Calculated properties

Crystal & Space group & System & Method & Result \\
\hline
FePt$_{3}$Ni$_{2}$ & #10 & +1.6% isotropic strain within the (001) plane & EAM (force field) & ΔE vs. the undeformed cell 5.698 meV/atom; mean in-plane normal stress in the tension-positive convention 4.450 GPa \\
Pt3Te2 & - & sheet, +2% biaxial strain in its plane & PBE & ΔE vs. the undeformed cell 12.93 meV/atom; mean normal membrane stress (tension positive) 3.664 N/m \\
Pb$_{3}$SiS$_{8}$ & #166 & -0.8% isotropic strain within the (0001) plane & PET-MAD-S 1.6 (machine-learned potential) & ΔE vs. the undeformed cell 0.722 meV/atom; mean in-plane normal stress in the tension-positive convention -0.570 GPa \\
Au2Ag7Sn3 & Amm2 & +2.4% shear strain between [010] and [100] & PET-OMAD-S (machine-learned potential) & ΔE vs. the undeformed cell 0.370 meV/atom; τ 0.332 GPa \\